Calculated properties

According to a learned potential, PtGe2O6 (P42/mnm) (pair: Ge Pt) has an energy cost of the most favorable two-atom site exchange from a machine learning interatomic potential, in cells relaxed by that potential and not by DFT of 0.08 eV and a machine-learned potential energy difference, lowest competing ordering minus the given structure, in cells relaxed by that potential and not by DFT (smallest cells, or any size if clearly below that structure) of 0.0 meV atom⁻¹.
According to a learned potential, Co2Fe3 (I4/mmm) has an energy cost of the most favorable two-atom site exchange from a machine learning interatomic potential, in cells relaxed by that potential and not by DFT of 0.18 eV and a machine-learned potential energy difference, lowest competing ordering minus the given structure, in cells relaxed by that potential and not by DFT (smallest cells, or any size if clearly below that structure) of -4 meV atom⁻¹.